| compound | space group | system | functional | remark | result |
|---|---|---|---|---|---|
| AlN | P63mc | inversion domain boundary of the type IDB* on (10-10), under 3% tensile strain along the plane's normal, counting the work against that constant stress, repeated every 30 Å | TASK on r²SCAN geometries | not checked against measurements | calculated BGN 0.061 eV; valence band edge shift with respect to the perfect crystal 0.051 eV; conduction band offset relative to the perfect crystal (positive upward) -0.010 eV |
| amorphous In-Ga-Zn-O (In:Ga:Zn = 2:3:1) | - | Ga atom (neighbours O at 1.82, 1.84 and 1.94 Å; nearest metal In at 3.14 Å; 1.57 Å from the defect) with the most spin in its sphere at an O vacancy (charge +1; the missing O was bonded to 2 In and 1 Ga; nearest metals Ga at 1.6 Å, In at 2.5 Å, In at 2.6 Å, Zn at 2.9 Å and Ga at 2.9 Å) | DFT (r2SCAN) | not checked against measurements; a learned potential made the glass; this method's Ga and In couplings were 30 to 70% too small in two measured radicals; the isotropic part lacks core polarization; this form is never the stable one in HSE06 | isotropic hyperfine coupling a_iso of gallium-69 1991 MHz; ⁶⁹Ga principal hyperfine coupling (smallest in magnitude) 1926 MHz; principal ⁶⁹Ga HFCC (middle in magnitude) 1929 MHz; largest-magnitude principal component of the gallium-69 hyperfine interaction 2118 MHz |
| amorphous Ga2O3 (a-Ga2O3) | - | Ga atom (bonded to 6 O at 1.89 to 2.14 Å), defect-free, quenched sample 4 | r²SCAN with semicore states | such values missed their lab check; a learned potential made the glass | NQCC C_Q for Ga-71 -18.4 MHz |
| one Sb atom on free-standing graphene with a divacancy rebuilt as three pentagons and three heptagons | - | where it lands | r²SCAN+rVV10 | this method missed its lab check | d⊥ from the sheet mid-plane 2.42 angstrom |
| surface-bound Rh(CH3C(O)CHC(CH2)O)(CO)2 on rhodium (111) | - | - | rev-vdW-DF2 | - | q_ads (Bader) -0.51 e; ΔΦ_ads at an area of 1.57 nm² per adsorbate -0.31 eV; maximum harmonic vibrational wavenumber of the adsorbate 3062 1/cm |
| a-Al2O3 (7.2 F/nm²) | - | Cl atom (in BCl2; bonded to B; Cl-B 1.84 Å) of reacted BCl3 (split into BCl2 (on O) and Cl (on Al)), coverage 0.90 per nm² | r²SCAN ΔSCF on r²SCAN+rVV10 geometries | not checked against measurements; one small patch, and a learned potential made the glass; the surface is metastable, as it has a lower form; other products may be lower | Cl 2p3/2 core-level shift (CLS) from the line of Cl bound to B in gas-phase BCl3 -0.84 eV; Cl 2p3/2 BE shift, initial-state part (reference: Cl bonded to B in gas-phase BCl3) 0.31 eV; final-state effect on the Cl 2p3/2 core-electron binding energy shift from Cl bonded to B in gaseous BCl3 -1.15 eV |
| amorphous Ga-Zn oxide (Ga:Zn = 5:1) | - | O atom (neighbours Ga at 1.86 Å (which has 4 O), Ga at 1.87 Å (5 O), Ga at 1.87 Å (5 O)), defect-free, quenched sample 1 | DFT (r2SCAN) | not checked against measurements; a learned potential made the glass | O 1s binding energy shift in the initial-state approximation, relative to the O mean in the pristine film 0.48 eV |
| magnesium-doped ZrO2 in the polar Pca2_1 phase, Mg on 6.25% of cation sites with compensating V_O on 3.12% of O sites | - | (111) film at 0% biaxial strain, one quasi-random Zr30Mg2O62 cell | r²SCAN+rVV10 | - | mean atomic charge of Mg from Bader analysis 1.77 e; mean atomic charge of Zr from Bader analysis 2.68 e; mean atomic charge of O from Bader analysis -1.36 e |
| Si(110)/SiO2 system | - | Si dangling bond (backed by three Si, a centre of the Pb family) near the interface, 0.9 Å into the Si from interface 1, total charge 0, reaction: Si• + NH3 → Si-NH2 + H | LC-ωPBE | one path at one site in one model; the released atom ends up bonded, not free; an end point may not be fully relaxed; more than one step, with one saddle converged; not checked against measurements | reverse activation energy 0.80 eV |
| SiCl4 adsorbed on Ge(100)-(2×1), with one SH and one H on each dimer, and every SH on the same side of the row | - | coverage 0.78 per nm², intact | r²SCAN+rVV10 | - | shortest nonbonded Cl···H distance between adsorbate Cl and surface H 3.02 angstrom; largest adsorption-induced change in Si-Cl bond length 0.004 angstrom |
| O-transfer step from adsorbed RuO(C6H6) to the Ru(10-15) surface, RuO(C6H6)* → Ru(C6H6)* + O* | - | - | r²SCAN+rVV10//rev-vdW-DF2 | this method puts whole depositions too far uphill; a bond is so stretched that an adsorbate may be little more than its pieces | ΔEr (each adsorbed species calculated separately) -0.61 eV |
| amorphous InGaZnO4 | - | O atom (bonded to 1 In and 2 Ga at 1.84 to 2.14 Å), defect-free, quenched sample 7 | DFT (r2SCAN) | such values missed their lab check; a learned potential made the glass | C_Q (e²qQ/h) of ¹⁷O 3.84 MHz; electric field gradient asymmetry parameter 0.71 |
| pair of neutral Rh and Te atoms in vacuum | - | lowest electronic state found, relative to the separate atoms | scalar-relativistic Hartree-Fock | not checked against measurements | interaction energy ΔE_int at 0.8 Å 660.4 eV; interaction energy ΔE_int at 0.9 Å 417.3 eV; interaction energy ΔE_int at 1 Å 270.1 eV; interaction energy ΔE_int at 1.1 Å 177.1 eV; interaction energy ΔE_int at 1.2 Å 115.7 eV; interaction energy ΔE_int at 1.3 Å 74.90 eV |
| c-elemental silicon | - | Sn_Si-N_i pair, charge 0, spin 1/2, about Cs symmetry, nucleus: Si with 1 N at 1.76 Å and 3 Si at 2.33 to 2.44 Å, 3.05 Å from the atom with the most spin | DD-PBE0 on HSE06 geometries | sensitive to the k-mesh; the isotropic part lacks core polarization | Fermi-contact hyperfine coupling a for silicon-29 -45.6 MHz; anisotropic ²⁹Si hyperfine constant b (A∥ = a + 2b) -0.61 MHz |
| EtNH2 adsorbed on α-cristobalite SiO2(101) with 2.4 OSiMe3 and 2.4 OH per nm² | - | coverage 0.61 per nm², intact | rev-vdW-DF2//r²SCAN+rVV10 | not checked against measurements; distant slab atoms move, so it may depend on the cell's size; one of several forms of this termination | E_ads (negative for stable adsorption) -0.83 eV |
| polar orthorhombic (Pca21) ZrO2 with Er on 6.25% of the cation sites and compensating vacancies on 1.56% of the O sites | - | stress-free, one quasi-random Zr30Er2O63 cell | hybrid DFT (HSE06) | not checked against measurements | lattice constant a 5.278 angstrom; cell length b 5.073 angstrom; lattice parameter c 5.110 angstrom |
| (O2)_i in a-InZnO (In:Zn = 2:1) | - | charge -1, as a superoxide ion, with O bonded to In at 2.36 Å, and O bonded to In at 2.33 Å, In at 2.38 Å | DFT (r2SCAN) | a learned potential made the glass | O–O bond length 1.322 angstrom; highest harmonic LVM wavenumber of the defect in a rigid host 1166 1/cm; mean Bader atomic charge QB of the specified O atoms -0.39 e |
| the gas-phase reaction SiH2(NEt2)2 + NH3 → SiH2(NH2)(NEt2) + HNEt2 | - | - | r²SCAN-D4//PBE0-D3(BJ) | not checked against measurements | reaction enthalpy at 298 K -0.8 kJ mol⁻¹ |
| 2H-molybdenum(IV) selenide | - | Cl_Se defect | hybrid DFT (HSE06) | a charge may not be stable; this method missed its lab check | lowest thermodynamically stable charge state -1 e |
| Ge-doped Mo(111) (one substitutional dopant, site 2.5 Å below the surface) | - | - | rev-vdW-DF2 | - | Ge height above the topmost atoms of the clean surface -2.53 angstrom; Δr(Ge) relative to the lattice site 0.08 angstrom; shortest Ge–Mo distance 2.54 angstrom; Bader charge on Ge -0.36 e; greatest distance moved by a host atom 0.04 angstrom |
| gaseous Os(OH)2 | - | name: dihydroxoosmium | B2GP-PLYP-D3(BJ)//ωB97X-D3(BJ) | the singlet is spin-contaminated, so the true gap may differ much; a ground state's spin is unsure | singlet–triplet splitting ΔEST (singlet minus triplet, no ZPE) 0.16 eV |
| the reaction SiH2F2* → SiHF2* + H* on Si-terminated TaSi2(10-12) | - | - | r²SCAN+rVV10//rev-vdW-DF2 | not checked against measurements | ΔEr (each adsorbed species calculated separately) -0.23 eV |
| 2H-moly disulfide | P63/mmc | N_S defect, 2H polytype, at the measured lattice, charge 0, C3v symmetry, local vibrational mode: the 3rd highest of 3, mostly of atoms other than the defect's N, in a phonon gap | RPBE | its lab check passed, but had no case like this | harmonic wavenumber ν̃ 246 1/cm |
| gaseous Sb2 | - | name: diantimony | binary-encounter-Bethe (BEB) theory on Hartree-Fock orbitals with an ωB97M-V threshold | not checked against measurements | total electron-impact ionization cross section at the peak 11.4 Å²; energy of the electron-impact ionisation cross-section maximum 42 eV |